{"compound": "ZrCuGeAs", "space_group": "P4/nmm, tetragonal", "system": "substitutional Si on the Ge site (Si_{Ge}), 25% Si", "method": "r2SCAN+D3(BJ)", "average DOS within approximately ±0.4 eV of the Fermi level [states/eV per atom]": 0.190}
{"compound": "Pd₃NiSb₈", "space_group": "R3̄, rhombohedral", "system": "neutral interstitial C (Cᵢ), 24-atom cell", "method": "r2SCAN+SOC", "average DOS within approximately ±0.4 eV of the Fermi level [states/eV per atom]": 0.367}
{"compound": "Pb₂TiNbO₆", "space_group": "Fm3̄m, cubic", "system": "substitutional In on the Pb site (In_{Pb}), 1 in 8", "method": "GGA-PBEsol", "remark": "doubtful", "average DOS within approximately ±0.4 eV of the Fermi level [states/eV per atom]": 0.205}
{"compound": "Zr2Zn3", "space_group": "P4/mbm", "system": "neutral Zn-on-Zr antisite, 30-atom cell", "method": "HISS", "average DOS within approximately ±0.4 eV of the Fermi level [states/eV per atom]": 0.393}
{"compound": "RhNi₃Al₄", "space_group": "P4/mmm, tetragonal", "system": "substitutional Pt on the Rh site (Pt_{Rh}), 1 in 4", "method": "HSE", "average DOS within approximately ±0.4 eV of the Fermi level [states/eV per atom]": 0.294}
{"compound": "Au₆In₂Sn", "space_group": "C2/m, monoclinic", "method": "LDA", "average DOS within approximately ±0.4 eV of the Fermi level [states/eV per atom]": 0.347}
{"compound": "Hf5ZrC4N2", "space_group": "P3m1", "method": "r²SCAN", "average DOS within approximately ±0.4 eV of the Fermi level [states/eV per atom]": 0.161}
{"compound": "NbW₃Se₇Te", "space_group": "P3m1, trigonal", "method": "rMS-RPBEl", "average DOS within approximately ±0.4 eV of the Fermi level [states/eV per atom]": 0.284}
{"compound": "PtNi₅Ga₂", "space_group": "I4/mmm, tetragonal", "system": "neutral vacancy on the Ni sublattice (V_{Ni}) (next to 4 Ga and 8 Ni), 32-atom cell", "method": "r²SCAN", "average DOS within approximately ±0.4 eV of the Fermi level [states/eV per atom]": 0.685, "DOS spin polarization near EF [%]": -50.06, "total spin moment ms of the cell [μB]": 7.426, "maximum site-projected spin moment [μB]": 0.568}
{"compound": "RhPt", "space_group": "I4₁/amd, tetragonal", "system": "neutral Pt-on-Rh antisite defect (Pt_{Rh}), 32-atom cell", "method": "rev-vdW-DF2", "average DOS within approximately ±0.4 eV of the Fermi level [states/eV per atom]": 1.589}
{"compound": "AgSbTe2", "space_group": "P-3m1", "method": "r²SCAN", "average DOS within approximately ±0.4 eV of the Fermi level [states/eV per atom]": 0.480}
{"compound": "In₆O", "space_group": "R3̄m, rhombohedral", "system": "substitutional F on the O site (F_{O}), 1 in 4", "method": "r²SCAN", "remark": "doubtful", "average DOS within approximately ±0.4 eV of the Fermi level [states/eV per atom]": 0.382}